r2SCAN meta-GGA gives Sc2Ni3Ge (space group No. 194) an EFG tensor eigenvalue Vzz for Sc of -0.60 ×10²¹ V/m², a Sc quadrupolar asymmetry parameter ηQ of 0.00, an absolute value of the nuclear quadrupole coupling constant of scandium of 3.17 MHz, a highest zero-field quadrupole resonance frequency of the Sc nuclei of 0.678 MHz, an EFG tensor eigenvalue Vzz for Ni of -1.65 ×10²¹ V/m² and a Ni quadrupolar asymmetry parameter ηQ of 0.81. r2SCAN+rVV10 gives Rb2Mn3Se4 (space group Ibam) an average volume of rubidium atoms by Bader partitioning of 27.6 Å³, an average volume of manganese atoms by Bader partitioning of 14.5 Å³ and an average volume of selenium atoms by Bader partitioning of 36.2 Å³. r2SCAN+SOC gives SrAg2F8 (space group No. 97) a valence-band spin-splitting energy of 0.00 meV and a spin-splitting energy ΔE (CB) of 0.00 meV. r2SCAN meta-GGA predicts that Na2CrVSe4 (space group No. 10) has a valence-band effective DOS at 300 K of 1.9e+20 cm^-3, a separation of the two highest valence bands in the VBM spin channel of 0.03 eV and a ΔE to VB top of opposite spin of 0.19 eV.